Computed values

- Ag2BO2F (Cmcm), hole carriers: r2SCAN + spin-orbit coupling Seebeck coefficient at 600 K (doping 1e+18 per cm³) 743 μV/K, Seebeck coefficient at 600 K (doping 1e+19 per cm³) 545 μV/K, Seebeck coefficient at 600 K (doping 1e+20 per cm³) 346 μV/K, Seebeck coefficient at 600 K (doping 1e+21 per cm³) 148 μV/K
- PdGeS3 (C2/m), electrons: HSE06 + spin-orbit coupling Seebeck coefficient at 600 K (doping 1e+18 per cm³) -607 μV/K, Seebeck coefficient at 600 K (doping 1e+19 per cm³) -410 μV/K, Seebeck coefficient at 600 K (doping 1e+20 per cm³) -224 μV/K, Seebeck coefficient at 600 K (doping 1e+21 per cm³) -97 μV/K
- MgSb2F12 (P-1), free carriers (electrons): r2SCAN + spin-orbit coupling Seebeck coefficient at 600 K (doping 1e+18 per cm³) -555 μV/K, Seebeck coefficient at 600 K (doping 1e+19 per cm³) -358 μV/K, Seebeck coefficient at 600 K (doping 1e+20 per cm³) -173 μV/K, Seebeck coefficient at 600 K (doping 1e+21 per cm³) -46 μV/K
- Y3GaC (Pm-3m), hole carriers: HSE06 + spin-orbit coupling Seebeck coefficient at 600 K (doping 1e+18 per cm³) -24 μV/K, Seebeck coefficient at 600 K (doping 1e+19 per cm³) -21 μV/K, Seebeck coefficient at 600 K (doping 1e+20 per cm³) 13 μV/K, Seebeck coefficient at 600 K (doping 1e+21 per cm³) 76 μV/K
- YCuS2 (P212121), free carriers (electrons): HSE06 + spin-orbit coupling Seebeck coefficient at 600 K (doping 1e+18 per cm³) -528 μV/K, Seebeck coefficient at 600 K (doping 1e+19 per cm³) -333 μV/K, Seebeck coefficient at 600 K (doping 1e+20 per cm³) -161 μV/K, Seebeck coefficient at 600 K (doping 1e+21 per cm³) -90 μV/K
- cubic perovskite RbMgF3 (Pm-3m), free carriers (electrons): r2SCAN + spin-orbit coupling Seebeck coefficient at 600 K (doping 1e+18 per cm³) -488 μV/K, Seebeck coefficient at 600 K (doping 1e+19 per cm³) -292 μV/K, Seebeck coefficient at 600 K (doping 1e+20 per cm³) -119 μV/K
- gittinsite (CaZrSi2O7), hole carriers: HSE06 + spin-orbit coupling Seebeck coefficient at 600 K (doping 1e+18 per cm³) 792 μV/K, Seebeck coefficient at 600 K (doping 1e+19 per cm³) 594 μV/K, Seebeck coefficient at 600 K (doping 1e+20 per cm³) 396 μV/K, Seebeck coefficient at 600 K (doping 1e+21 per cm³) 202 μV/K
- Cu2ZnSnTe2Se2 (C2), free carriers (electrons): HSE06 + spin-orbit coupling Seebeck coefficient at 600 K (doping 1e+18 per cm³) -422 μV/K, Seebeck coefficient at 600 K (doping 1e+19 per cm³) -252 μV/K, Seebeck coefficient at 600 K (doping 1e+20 per cm³) -114 μV/K